| Crystal | Space group | Case | Method | Remark | Result |
|---|---|---|---|---|---|
| Au2Nb | P6/mmm | - | revTPSS | - | electronic density of states near the Fermi level (within about 0.2 eV) 0.326 states/eV per atom; mean Fermi velocity ⟨v_F⟩ 6.036 10⁵ m/s |
| RhIrGe4 | P4/mmm | - | SCAN | - | electronic density of states near the Fermi level (within about 0.2 eV) 0.369 states/eV per atom |
| Ba2CaAu | Pmmn | - | r2SCAN | - | electronic density of states near the Fermi level (within about 0.2 eV) 1.158 states/eV per atom |
| SbSe | Imm2 | - | rev-vdW-DF2 | - | electronic density of states near the Fermi level (within about 0.2 eV) 0.087 states/eV per atom |
| Mo5Ti | Cmmm | - | WC | - | electronic density of states near the Fermi level (within about 0.2 eV) 0.480 states/eV per atom |
| NbTi2N3 | Immm | (010) in-plane biaxial strain of -1% | r2SCAN | - | electronic density of states near the Fermi level (within about 0.2 eV) 0.415 states/eV per atom; elastic strain energy 4.941 meV per atom; mean in-plane stress (negative in compression) -7.791 GPa |
| CoIr2W | Cmcm | - | HSE06 | - | electronic density of states near the Fermi level (within about 0.2 eV) 0.553 states/eV per atom |
| MgSe2 | P63/mmc | - | rev-vdW-DF2 | doubtful: the cell's symmetry or starting geometry may have kept it from a lower structure | electronic density of states near the Fermi level (within about 0.2 eV) 0.632 states/eV per atom; relative energy vs. the Pa-3 polymorph 528.8 meV per atom |
| Re3Si | Fm-3m | - | revTPSS | - | electronic density of states near the Fermi level (within about 0.2 eV) 0.780 states/eV per atom; mean Fermi velocity ⟨v_F⟩ 3.956 10⁵ m/s |
| Tl5Cu | P4/mmm | at the lattice parameters of CuIn5 | r2SCAN+SOC | doubtful | electronic density of states near the Fermi level (within about 0.2 eV) 0.412 states/eV per atom |
| CaLaMn4Ge4 | P4/mmm | - | HSE06 | - | electronic density of states near the Fermi level (within about 0.2 eV) 0.241 states/eV per atom; spin polarisation in the vicinity of the Fermi level -21.48 %; maximum site-projected spin moment 4.275 μ_B |
| IrLaSbO6 | P312 | at the lattice parameters of LaTaSbO6 | LAK | - | electronic density of states near the Fermi level (within about 0.2 eV) 0.182 states/eV per atom; spin polarisation in the vicinity of the Fermi level -98.29 %; maximum site-projected spin moment 0.752 μ_B |
| AlZr5C2 | P-6m2 | - | optB88-vdW | - | electronic density of states near the Fermi level (within about 0.2 eV) 0.443 states/eV per atom |
| Mo3W5 | P4/mmm | - | LAK | doubtful | electronic density of states near the Fermi level (within about 0.2 eV) 0.379 states/eV per atom |
| Mo5W4Nb | P4/mmm | - | SCAN+rVV10 | doubtful | electronic density of states near the Fermi level (within about 0.2 eV) 0.570 states/eV per atom |
| HgCd4SeTe4 | I4mm | - | r2SCAN+rVV10 | - | electronic density of states near the Fermi level (within about 0.2 eV) 0.361 states/eV per atom |
| AlB2-type PuB2 | - | uniaxial strain ε = +3% along [0001] | LDA | not the ground state | electronic density of states near the Fermi level (within about 0.2 eV) 1.830 states/eV per atom; mean Fermi velocity ⟨v_F⟩ 1.461 10⁵ m/s; spin polarisation in the vicinity of the Fermi level 68.39 %; maximum site-projected spin moment 3.572 μ_B; elastic strain energy 10.34 meV per atom; σ (uniaxial, tension positive) 10.21 GPa |
| Pt5Sn2 | P4/mmm | - | r2SCAN | - | electronic density of states near the Fermi level (within about 0.2 eV) 0.195 states/eV per atom |
| Ti6PtAl2 | P-62m | on the lattice of Hf6PtAl2 | LAK | - | electronic density of states near the Fermi level (within about 0.2 eV) 1.049 states/eV per atom |
| RuTa | P4/mmm | (100) in-plane biaxial strain of -0.5% | TPSS | - | electronic density of states near the Fermi level (within about 0.2 eV) 0.997 states/eV per atom; mean Fermi velocity ⟨v_F⟩ 4.845 10⁵ m/s; elastic strain energy 1.044 meV per atom; mean in-plane stress (negative in compression) -1.881 GPa |
| WMo2ReS8 | - | sheet, +1% uniaxial strain along a shortest lattice vector | r2SCAN | - | electronic density of states near the Fermi level (within about 0.2 eV) 0.246 states/eV per atom; elastic strain energy 0.844 meV per atom; uniaxial membrane stress (negative in compression) 1.087 N/m |
| Rh2ScYbTe2 | P-4m2 | (001) in-plane biaxial strain of -0.5% | PBEsol | doubtful: two programs disagree under PBEsol | electronic density of states near the Fermi level (within about 0.2 eV) 0.565 states/eV per atom |
| Zn8Pt | I4/mmm | (001) in-plane biaxial strain of +2%, no out-of-plane cell relaxation | r2SCAN | - | electronic density of states near the Fermi level (within about 0.2 eV) 0.258 states/eV per atom; mean in-plane stress (negative in compression) 4.015 GPa |
| W2Ta3Ni | P4/mmm | +2.25% shear strain between [001] and [100] | rev-vdW-DF2 | - | electronic density of states near the Fermi level (within about 0.2 eV) 0.950 states/eV per atom |